First-principles data

## C11b MoSi2, (0 0 1) face, outermost layer Si, subsurface Mo
DFT-r2SCAN results
specific surface energy: 2.5 J m-2

## corundum (Al2O3), Si at the Al position complexed with Ti at the Al position (SiAl–TiAl)
DFT-HSE06 results
remark: some electrons of Si_Al(-3) may be the host's own
pair binding energy (isolated defects minus complex) for n-type limit, E_F = E_c: -0.25 eV

## MnInF3 [P-1], (0 1 0) face, outermost layer F, subsurface In, from the bulk band edges
DFT-HSE06 results
E_vac − E_CBM: 2.6 eV

## YBiSe3 [P21/m], Se vacancy, site 2e at 0.75 0.25 -0.02
r²SCAN+rVV10 with HSE06 band edges results
remark: further charges may be stable
zero-phonon line for electron capture in charge state +2: 1.11 eV
lattice relaxation energy for electron capture by the +2 charge state: 0.43 eV
mean phonon energy of the q → q − 1 electron-capture transition with q = +2: 16 meV
lower bound on the Huang–Rhys factor S for electron capture in charge state +2: 27.2
classical CC-diagram barrier to nonradiative electron trapping by a defect of charge +2: 0.27 eV
emission peak energy for radiative electron capture in charge state +2: 0.68 eV

## Nb3TeI7 [P3m1], Nb vacancy, in equilibrium with the phases into which the crystal would decompose
r²SCAN+rVV10 with HSE06 band edges results
remark: further charges may be stable
ΔH_f (E_F = E_VBM + E_g/2): 2.66 eV

## (YxSc1−x)2Si2O7 (x = 0.1) [C2/m], chemically disordered alloy
DFT-HSE06 results
remark: The cell didn't keep the structure that is given, since the atoms of one kind of site moved 0.09 Å together, so its values are those of a distorted form
theoretical energy gap including spin-orbit interaction: 6.39 eV
theoretical smallest direct gap: 6.60 eV

## SiC [P3m1], As at the Si position (AsSi), site 1b at 1/3 2/3 0.6, in the growth that favours it most
r²SCAN with HSE06 band edges results
ΔE_f(q = +1) with the Fermi energy at the VBM: 0.09 eV
ΔE_f(q = 0) with the Fermi energy at the VBM: 2.67 eV

## BaLa2ZnO5 [I4/mcm], (1 0 1) face, outermost layer a half-occupied layer of O, subsurface La, from the bulk band edges
DFT-HSE06 results
ionization energy: 6.0 eV